{"compound": "freestanding (111)-oriented monoclinic ZrO2 (P21/c) thin film with a thickness of 2 cation layers", "system": "4 H2O adsorbed on each surface per 49 Å² cell", "method": "r²SCAN+rVV10", "remark": "not checked against measurements", "⟨M–OH⟩ bond length for surface OH shared by 2 metal centers [angstrom]": 2.17, "Bader group charge averaged over surface OH species with 2-fold cation coordination [e]": -0.70, "mean cation–H2O bond distance for 1-fold coordinated H2O at the surface [angstrom]": 2.40, "average Bader charge of surface H2O bonded to 1 cation [e]": 0.01}
{"compound": "freestanding HfO2 membrane with (111) faces and 5 cation layers, derived from the centrosymmetric Pbcn polymorph", "system": "indexing cell 4.9 Å × 5.7 Å × 5.2 Å, H2O uptake of 2 per 48 Å² per side", "method": "r²SCAN+rVV10", "remark": "not checked against measurements", "⟨M–OH⟩ bond length for surface OH shared by 2 metal centers [angstrom]": 2.13, "Bader group charge averaged over surface OH species with 2-fold cation coordination [e]": -0.67, "mean cation–H2O bond distance for 1-fold coordinated H2O at the surface [angstrom]": 2.21, "average Bader charge of surface H2O bonded to 1 cation [e]": 0.01}
{"compound": "freestanding (001)-oriented Hf0.5Zr0.5O2 thin film 6 cation layers thick, cut from the ferroelectric orthorhombic Pca2_1 phase", "system": "after uptake of 1 HCl on each of the two surfaces of a 26 Å² cell, polar axis [001], Hf and Zr occupying alternate planes, face polarity assigned from the original cut", "method": "r²SCAN+rVV10", "remark": "not checked against measurements; the film left that phase as it relaxed, and what it became depends on the search", "average M–OH distance for OH bridging 2 metal centers on the P+ side [angstrom]": 2.07, "avg. Bader partial charge of OH (bound to 2 cations, positive polar surface) [e]": -0.65}